crystal; space group; case; method; remark; result
Fe5Ir; P4/mmm; (101) surface, 8.0 Å film; r2SCAN+rVV10; -; work function 4.2 eV
Mg2Rh(110) slab; I4/mmm; 4.5 Å thick layer; WC; -; density of states within about 0.2 eV of the Fermi energy 0.714 states/eV per atom
Ba2PdSn3; Fmmm; neutral palladium vacancy, 24-atom supercell, referenced to the pure elements; DFT-r2SCAN; -; ΔEf 1.3 eV
CaYPS; R3m; -; DD-r2SCANH; -; calculated energy band gap 1.5 eV
wurtzite-stannite copper zinc silicon selenide; -; substitutional chlorine impurity at the selenium site (site 3 of 3), site fraction 1/16; DFT-r2SCAN; doubtful: the cells may differ in a second way, such as a distortion that only some of them made, so their differences needn't come from the stated change; avg. dopant–NN distance (4 neighbors) 2.882 Å
ScAgZn2; Fm-3m; neutral scandium-on-silver antisite defect, 32-atom supercell, referenced to the pure elements; r2SCAN-L; doubtful: it includes the strain energy of another functional's geometry; ΔEf -0.1 eV
Na3Sn2F6Cl; R-3c; substitutional calcium impurity at the sodium site (site 2 of 2), site fraction 1/6; DFT-PBEsol; -; substitutional energy -1.3 eV
chromium oxytrifluoride; P41; -; r2SCAN+rVV10; -; "calculated largest gap near EF 1.792 eV; calculated E_gap (HOMO-LUMO) 1.792 eV"
Sc3AsS2; P-3m1; -; DFT-HSE06; -; calculated energy band gap 0.0 eV
ordered Cd2Zr0.5Ti0.5O4; P2221; -; MACE-MPA-0 (machine-learned potential); -; volume per atom 14 Å³ per atom
ordered W0.5Mo0.5Pt2; -; (110) surface slab, about 8 Å thick, with titanium in place of the outermost molybdenum; HSE12s; -; density of states within about 0.2 eV of the Fermi energy 0.598 states/eV per atom
Nb3Al5; P4/mmm; substitutional gallium impurity at the aluminum site (next to 6 Al and 6 Nb), site fraction 1/20; r2SCAN-L; -; density of states within about 0.4 eV of the Fermi energy 0.432 states/eV per atom
Zr2B; C2/m; -; SevenNet-l3i5 (machine-learned potential); -; incompressibility 122 GPa
Zr2PdZn2; P4/mbm; -; MACE-MPA-0 (machine-learned potential); doubtful: it relaxed to a cell whose proportions differ from the given one's by over 8%; "C11 -41.83 GPa; C12 280.8 GPa; C13 95.10 GPa; C33 140.0 GPa; C44 57.05 GPa"
SrClBr; P4/nmm; neutral Br interstitial, 24-atom cell, from the pure elements; DFT-HSE06; doubtful: it includes the strain energy of another functional's geometry; ΔEf 2.0 eV
IrNi2Sb6(10-10) slab; P-31m; 11.5 Å thick layer; DFT-r2SCAN; -; work function 4.6 eV